DFT results

Within PBEsol on r²SCAN+rVV10 geometries, a vacuum-separated ZrO2 (111) slab containing 5 cation planes and constructed from the non-centrosymmetric orthorhombic structure (space group Pca2_1) (polar axis c, with 1 × (O added as a peroxide) on each face per 46 Å² cell) (remark: not checked against measurements) is found to have a bulk energy of the parent phase with respect to monoclinic P21/c bulk of 52.3 meV per cation. Within PBEsol on r²SCAN+rVV10 geometries, a t-HfO2 (100) slab in vacuum (P42/nmc, 8 cation layers) (indexed on a 3.6 × 3.6 × 5.2 Å cell, bare) (remark: not checked against measurements) is found to have a bulk energy of the parent phase with respect to monoclinic P21/c bulk of 134.8 meV per cation.